First-principles data

[GAM] SnS [Pmn2₁] (remark: doubtful: it includes the strain energy of another functional's geometry): E_form = -0.25 eV atom⁻¹ [experiment: SnS (Pnma): formation enthalpy -100 kJ/mol, or -0.5182 eV/atom (298 K)]
[r²SCAN+D3(BJ)] C₁₈H₁₂F₄ [P1̄], [010] axis strained uniaxially by -1% (remark: doubtful): directionally averaged hole effective mass (harmonic mean) = 0.627 m_e